[r²SCAN] V5GaAl2 (I4/mmm): color coordinate L* = 78, a* value = 1, color parameter b* = -2, C* value in CIELAB color space = 2
[r2SCAN+U+rVV10] C14H20MnN2O14 (P-1): occupation n_2p per N atom = 1.8, centre of gravity of the occupied N 2p states with respect to the top of the valence band = -8.85 eV, occupation n_1s per H atom = 0.5, centre of gravity of the occupied H 1s states with respect to the top of the valence band = -7.14 eV, occupation n_3d per Mn atom = 5.2, centre of gravity of the occupied Mn 3d states with respect to the top of the valence band = -1.83 eV
[r²SCAN] La2Ru2Zn15 (R-3m): occupation n_3d per Zn atom = 10, occupied Zn 3d band centre relative to E_F = -7.54 eV
[r²SCAN] PdPtCuAg (R3m): reflectivity at 450 nm = 57 %, reflectivity at 550 nm = 60 %, reflectivity at 633 nm = 62 %, reflectivity at 650 nm = 62 %
[r²SCAN] SrCaCuGe2Si (Fmmm): G-modulus = 49.1 GPa, tensile modulus = 117 GPa, Poisson ratio (ν) = 0.19, D_calc = 4.54 g/cm^3, bulk modulus = 61.2 GPa, universal anisotropic index = 0.56
[r2SCAN+rVV10] Rb2LiCuCl4 (Fddd): conduction-band density-of-states effective mass = 0.42 mₑ, N_C (300 K) = 6.8e+18 per cm³, energy difference between the first and second conduction bands = 1.20 eV, m_h = 6.2 mₑ, m_h* (DOS) = 9.2 mₑ, valence band effective density of states N_v at room temperature = 7e+20 per cm³
[r²SCAN] Ti12MoSn3 (Pmmm): electronic density of states N(E_F) with SO coupling = 0.72 per eV per atom
[r²SCAN] Hf2WMn3 (R-3m) (remark: metallic, and in good metals electrons carry most of the heat): bulk modulus divided by modulus of rigidity = 1.95, longitudinal speed of sound = 4.80 km s⁻¹, transverse wave speed c_T = 2.65 km s⁻¹, average elastic wave velocity v_m = 2.95 km s⁻¹, Debye temperature θ_D = 352 K, minimal lattice thermal conductivity (k_min) = 0.90 W m⁻¹ K⁻¹
[r²SCAN] HfTiPd (P4/nmm): electronic density of states N(E_F) with SO coupling = 0.60 per eV per atom
[r²SCAN] CuInGa2 (Cmcm): width of the hyperbolic region = 0.00 eV, average interband dielectric loss factor ε″ over the 800–2500 nm band = 81
[r²SCAN] YScAu4Al2 (R-3m): Y 4d partial density of states at the Fermi level per eV per Y atom = 0.68, Sc 3d partial density of states at the Fermi level per eV per Sc atom = 0.58, Au 5d partial density of states at the Fermi level per eV per Au atom = 0.085, Al 3p partial density of states at the Fermi level per eV per Al atom = 0.39
[r²SCAN] ZrIrGe2 (Immm): maximum ρλ over the transport axes = 32.8 ×10⁻¹⁶ Ω m²
[r2SCAN+rVV10] C16H14BN6Tl (P21): occupation n_2p per C atom = 2.8, centre of gravity of the occupied C 2p states with respect to the top of the valence band = -4.77 eV, occupation n_2p per N atom = 3.4, centre of gravity of the occupied N 2p states with respect to the top of the valence band = -4.07 eV, occupation n_1s per H atom = 0.7, centre of gravity of the occupied H 1s states with respect to the top of the valence band = -5.43 eV
[r2SCAN+rVV10 shifted to the HSE06 gap] KYGe2Br8 (P-1): direct absorption onset at α = 1 μm⁻¹ = 3.80 eV, calculated absorption onset relative to the band gap = 0.00 eV, direct absorption onset at α = 10 μm⁻¹ = 3.98 eV, α_direct at λ = 589 nm = 0.00 per μm, limiting efficiency of a 0.5-micrometre-thick solar cell based on the direct absorption spectrum = 0.2 %
[r2SCAN+rVV10] Sr4AuN2 (Cmcm): interband ε_2 at 0.5 eV = 6.7, interband ε_2 at 0.75 eV = 2.9, interband ε_2 at 1 eV = 2.6, interband ε_2 at 1.25 eV = 3.5, interband ε_2 at 1.5 eV = 7.9, interband ε_2 at 2 eV = 9.9
[r2SCAN+rVV10] C16H12Cl3NO4 (P1): mean net atomic charge of C from Bader analysis = 0.16 e, mean net atomic charge of H from Bader analysis = 0.10 e, mean net atomic charge of O from Bader analysis = -0.84 e, mean net atomic charge of N from Bader analysis = 0.37 e, mean net atomic charge of Cl from Bader analysis = -0.27 e
[r2SCAN+U] CaMn2(P2O7)2 (P1): second-order elastic constant C11 = 238 GPa, second-order elastic constant C12 = 50.2 GPa, second-order elastic constant C13 = 34.5 GPa, second-order elastic constant C22 = 185 GPa, second-order elastic constant C23 = 30.0 GPa, second-order elastic constant C33 = 66.7 GPa
[r2SCAN+rVV10] Rb2SrPaS4 (P2/m): volume per atom = 30 Å³ per atom
[r²SCAN] Ti2TaPd (P4/mmm): EFG tensor eigenvalue V_zz for Ti = 1.23 ×10²¹ V/m², Ti-site field-gradient asymmetry parameter = 0.00, magnitude of the Ti quadrupole coupling constant = 7.34 MHz, highest pure quadrupole resonance frequency of titanium = 1.57 MHz, EFG tensor eigenvalue V_zz for Ta = 26.8 ×10²¹ V/m², Ta-site field-gradient asymmetry parameter = 0.00
[r²SCAN] Ca2Pd5Zn2In (P4/mbm): EFG tensor eigenvalue V_zz for Ca = -1.44 ×10²¹ V/m², Ca-site field-gradient asymmetry parameter = 0.81, magnitude of the Ca quadrupole coupling constant = 1.42 MHz, highest pure quadrupole resonance frequency of calcium = 0.282 MHz, EFG tensor eigenvalue V_zz for Zn = -5.12 ×10²¹ V/m², Zn-site field-gradient asymmetry parameter = 0.09
[r²SCAN] TiFeP (Pnma): maximum ρλ over the transport axes = 28.7 ×10⁻¹⁶ Ω m²
[r2SCAN+rVV10] C18H14N4O6Zn (P-1): valence-band separation E_v1 − E_v2 = 0.02 eV
[r²SCAN] AgF (argentous fluoride) (P-6m2): calculated minimum direct energy gap = 1.20 eV [experimental value: AgF (Fm-3m): smallest direct gap 4.63 eV (single crystal, direct transition at zone centre)]
[r2SCAN+U] Cs2KMo3F12 (R-3m): occupation n_2p per F atom = 5.7, centre of gravity of the occupied F 2p states with respect to the top of the valence band = -4.56 eV